Computed values

When Nb2W2CN3 (Pmm2) (fixed V2W2CN3 cell) is calculated with r2SCAN+SOC, the average DOS within approximately ±0.2 eV of the Fermi level is 0.245 states/eV per atom.